Computed values

PBEsol+DMFT run on Sr2PdGa3 in P-6m2 finished: largest long-lived d-shell local moment in the paramagnetic state = 0.021 μB, largest instantaneous d-shell moment m_inst = 0.612 μB, quasiparticle mass renormalisation = 1.002
PBEsol+DMFT run on Mo4AuGeC2 in P-6m2, -2.4% uniaxial strain along [11-20] finished: largest long-lived d-shell local moment in the paramagnetic state = 0.134 μB, largest instantaneous d-shell moment m_inst = 1.757 μB, quasiparticle mass renormalisation = 1.102
PBEsol+DMFT run on pyrochlore Lu2Mn2O7, at 4 GPa finished: largest long-lived d-shell local moment in the paramagnetic state = 2.979 μB, largest instantaneous d-shell moment m_inst = 3.179 μB
PBEsol+DMFT run on DyMnSb2 in P4/nmm finished: largest long-lived d-shell local moment in the paramagnetic state = 3.414 μB, largest instantaneous d-shell moment m_inst = 3.580 μB
PBEsol+DMFT run on FeZrF6 in P4/mmm, P4/mmm order with 33% unlike pairs finished: largest long-lived d-shell local moment in the paramagnetic state = 3.902 μB, largest instantaneous d-shell moment m_inst = 3.915 μB
PBEsol+DMFT run on TiWNiAl5 in P2, -1.5% uniaxial strain along [010] finished: largest long-lived d-shell local moment in the paramagnetic state = 0.201 μB, largest instantaneous d-shell moment m_inst = 1.657 μB, quasiparticle mass renormalisation = 1.178
PBEsol+DMFT run on NaCuI6 in P-1 finished: largest long-lived d-shell local moment in the paramagnetic state = 0.000 μB, largest instantaneous d-shell moment m_inst = 0.337 μB
PBEsol+DMFT run on IrCo4Ni2 in R3m finished: largest long-lived d-shell local moment in the paramagnetic state = 1.000 μB, largest instantaneous d-shell moment m_inst = 1.683 μB, quasiparticle mass renormalisation = 2.363
PBEsol+DMFT run on RuAg2Cu3 in P3m1, +1.2% biaxial strain in the (0001) plane finished: largest long-lived d-shell local moment in the paramagnetic state = 0.465 μB, largest instantaneous d-shell moment m_inst = 1.591 μB, quasiparticle mass renormalisation = 1.347
PBEsol+DMFT run on Sr2Ru4CuSb3 in P-4m2 finished: largest long-lived d-shell local moment in the paramagnetic state = 0.230 μB, largest instantaneous d-shell moment m_inst = 1.435 μB, quasiparticle mass renormalisation = 1.224
PBEsol+DMFT run on NbCo3NiAg in R3m, at 2 GPa finished: largest long-lived d-shell local moment in the paramagnetic state = 0.522 μB, largest instantaneous d-shell moment m_inst = 1.768 μB, quasiparticle mass renormalisation = 1.856
PBEsol+DMFT run on Cr3Co in Pm-3n finished: largest long-lived d-shell local moment in the paramagnetic state = 0.370 μB, largest instantaneous d-shell moment m_inst = 2.010 μB, quasiparticle mass renormalisation = 1.491
PBEsol+DMFT run on MnIr7 in I4/mmm finished: largest long-lived d-shell local moment in the paramagnetic state = 2.237 μB, largest instantaneous d-shell moment m_inst = 2.840 μB
PBEsol+DMFT run on Mg2Al2MnS6 in C2/m finished: largest long-lived d-shell local moment in the paramagnetic state = 4.771 μB, largest instantaneous d-shell moment m_inst = 4.794 μB
PBEsol+DMFT run on dinickel phosphide (Ni2P) in P4_2/mnm finished: largest long-lived d-shell local moment in the paramagnetic state = 0.061 μB, largest instantaneous d-shell moment m_inst = 0.956 μB, quasiparticle mass renormalisation = 1.288
PBEsol+DMFT run on Y3RuSn3Ge2 in P-62m, +0.75% uniaxial strain along [1-100] finished: largest long-lived d-shell local moment in the paramagnetic state = 0.076 μB, largest instantaneous d-shell moment m_inst = 1.434 μB, quasiparticle mass renormalisation = 1.026
PBEsol+DMFT run on NbCo4Al3 in I4/mmm, -1% biaxial strain in the (001) plane finished: largest long-lived d-shell local moment in the paramagnetic state = 0.335 μB, largest instantaneous d-shell moment m_inst = 1.700 μB, quasiparticle mass renormalisation = 1.644
PBEsol+DMFT run on Fe6Ga2N in P4/mmm, +0.8% biaxial strain in the (001) plane finished: largest long-lived d-shell local moment in the paramagnetic state = 1.651 μB, largest instantaneous d-shell moment m_inst = 2.261 μB, quasiparticle mass renormalisation = 3.508
PBEsol+DMFT run on VNi5As in P4/mmm finished: largest long-lived d-shell local moment in the paramagnetic state = 0.737 μB, largest instantaneous d-shell moment m_inst = 1.998 μB, quasiparticle mass renormalisation = 1.545
PBEsol+DMFT run on Co3CuNi4 in P4/mmm finished: largest long-lived d-shell local moment in the paramagnetic state = 1.112 μB, largest instantaneous d-shell moment m_inst = 1.698 μB, quasiparticle mass renormalisation = 2.558
PBEsol+DMFT run on Fe3Co4Sn2 in P-3m1 finished: largest long-lived d-shell local moment in the paramagnetic state = 2.589 μB, largest instantaneous d-shell moment m_inst = 2.771 μB
PBEsol+DMFT run on TiIn2AlO6 in R3, +2% biaxial strain in the (0001) plane finished: largest long-lived d-shell local moment in the paramagnetic state = 0.949 μB, largest instantaneous d-shell moment m_inst = 1.336 μB
PBEsol+DMFT run on hexagonal dichromium nitride, -2.4% uniaxial strain along [0001], other dimensions held finished: largest long-lived d-shell local moment in the paramagnetic state = 0.423 μB, largest instantaneous d-shell moment m_inst = 2.042 μB, quasiparticle mass renormalisation = 1.504
PBEsol+DMFT run on YCuF6 in R-3 finished: largest long-lived d-shell local moment in the paramagnetic state = 1.791 μB, largest instantaneous d-shell moment m_inst = 1.839 μB